First-principles data

low-density non-crystalline InGaZnO4 (mass density 5.24 g/cm³), O atom (bonded to 1 In, 1 Ga and 1 Zn; 3.55 Å from the defect) at an O vacancy (charge 0; the missing O was bonded to 2 Ga and 1 Zn; nearest metals Ga at 1.5 Å, Ga at 1.6 Å, Zn at 1.9 Å, Zn at 3.1 Å and Ga at 3.7 Å)
functional: LAK on r2SCAN geometries
remark: such values missed their lab check; a learned potential made the glass
¹⁷O C_Q: 4.38 MHz

non-crystalline In–Ga–Zn oxide with [In]:[Ga]:[Zn] = 4:2:3, Zn atom (neighbours O at 1.98, 2.01, 2.03 and 2.05 Å; nearest metal Zn at 3.14 Å; 2.38 Å from the defect) at interstitial H (charge +1; as a hydroxyl; nearest metals Zn at 2.3 Å, Zn at 2.4 Å, Zn at 2.4 Å, In at 2.5 Å and Ga at 3.0 Å)
functional: LAK on r2SCAN geometries
remark: such values missed their lab check; a learned potential made the glass
⁶⁷Zn NQCC (C_Q): -14.0 MHz
η_Q: 0.49

non-polar orthorhombic (Pbcn) Hf0.5Zr0.5O2 with Al on 12.5% of the cation sites and Nb on 12.5% of the cation sites, stress-free, one quasi-random Hf12Zr12Al4Nb4O64 cell
functional: DFT (PBEsol)
remark: not checked against measurements
calculated band gap E_g (counting any defect levels): 3.29 eV

Ca2Pd2In in C2/c, No. 15, r2SCAN structure, axes b < c < a
functional: r2SCAN + SOC + Boltzmann transport with a constant mean free path
remark: the same calculation in r2SCAN missed its lab check; the mean Hall coefficient's sign depends on the scattering that is assumed
low-field ordinary Hall constant at 295 K, averaged over field directions (positive if hole-like): 1.32 ×10⁻¹⁰ m³/C

an adlayer of NO on Ru(0001), 1.02 nm² cell
functional: RPBE//rev-vdW-DF2
average E_ads at 1.0 adsorbates/nm², negative for exothermic adsorption: -2.18 eV
average E_ads at 3.9 adsorbates/nm², negative for exothermic adsorption: -2.09 eV
average E_ads at 7.9 adsorbates/nm², negative for exothermic adsorption: -2.02 eV
average E_ads at 9.8 adsorbates/nm², negative for exothermic adsorption: -1.95 eV
average E_ads at 11.8 adsorbates/nm², negative for exothermic adsorption: -1.91 eV
average E_ads at 13.8 adsorbates/nm², negative for exothermic adsorption: -1.63 eV

single Ru adatom on Cu(100) with Ni in a quarter of its top layer
functional: transition-state theory on PBEsol with r2SCAN+rVV10's prefactor
remark: not checked against measurements; the added element's arrangement is assumed; the prefactor is assumed, and may be tenfold off
Γ_ex per path for adatom exchange with a surface atom at 25 °C: 9.9 s⁻¹
Γ_ex per path for adatom exchange with a surface atom at 100 °C: 2200 s⁻¹
Γ_ex per path for adatom exchange with a surface atom at 250 °C: 1e+06 s⁻¹
Γ_ex per path for adatom exchange with a surface atom at 400 °C: 3e+07 s⁻¹

beta-silicon nitride in P6_3/m, No. 176, Mn dopant on a Si site (Mn_Si), charge +1, spin 1, about Cs symmetry, nucleus: Si with 4 N at 1.72 to 1.78 Å, 3.02 Å from the atom with the most spin
functional: HSE06 hybrid DFT
remark: the isotropic part lacks core polarization
²⁹Si isotropic hf coupling (A_xx + A_yy + A_zz)/3: -8.43 MHz
silicon-29 dipolar hyperfine coupling constant (A∥ − A_iso)/2: -0.99 MHz

anatase TiO2(101) with 0.9 HCl per nm² adsorbed on the clean surface, 1.16 nm² cell
functional: r2SCAN+rVV10
avg. Bader partial charge, added Cl on 1 Ti: -0.61 e
average Cl–Ti bond length of added Cl bonded to 1 Ti: 2.304 Å